{"compound": "ZrO2 in the tetragonal P42/nmc phase", "system": "polar-phase (101) in-plane lattice, ε_∥ = +2%, this phase in its lowest-energy epitaxial orientation", "method": "LDA", "remark": "the same calculation in r2SCAN+rVV10 missed its lab check", "energy relative to the polar Pca21 film [meV per formula unit]": 6.9}
{"compound": "hcp Ru Σ13 (31-40)[0001] symmetric tilt grain boundary containing Mn", "system": "Ru substitutional site, 0.9 Å off the boundary plane, 1 solute/0.83 nm²", "method": "r2SCAN", "remark": "this method missed its lab check", "segregation energy from a substitutional site in bulk Ru (negative if bound) [eV]": -0.38}